r²SCAN gives B on Ga's site next to Mn on Ga's site in wurtzite GaN in P63mc (charge -1, C1 symmetry, local vibrational mode: the 5th highest of 7, in a phonon gap) a share of the mode's kinetic energy (on the defect's B) of 0.21, a share of the mode's kinetic energy (on an N 1.58 Å from the defect's B) of 0.21, a share of the mode's kinetic energy (on an N 1.69 Å from the defect's B) of 0.14, a share of the mode's kinetic energy (on an N 1.71 Å from the defect's B) of 0.12, a share of the mode's kinetic energy (on an N 1.66 Å from the defect's B) of 0.11 and an angle of the motion from the c axis (for the defect's B) of 73 degrees.

r²SCAN gives a nearest-neighbor Cd_In–P_In pair in zinc-blende InP in F-43m, no. 216 (charge +1, Cs symmetry, local vibrational mode: the 2nd highest of 9 found about its light atoms) (remark: further local modes may be missing) a share of the mode's kinetic energy (on the defect's P) of 0.59, a share of the mode's kinetic energy (on a P 2.27 Å from the defect's P, the highest in share of 3 such) of 0.15, a share of the mode's kinetic energy (on a P 2.27 Å from the defect's P, the 2nd highest in share of 3 such) of 0.09, a share of the mode's kinetic energy (on a P 2.27 Å from the defect's P, the 3rd highest in share of 3 such) of 0.07, a share of the mode's kinetic energy (on a P 2.23 Å from the defect's P) of 0.03 and an angle of the motion from a ⟨110⟩ direction (for the defect's P) of 26 degrees.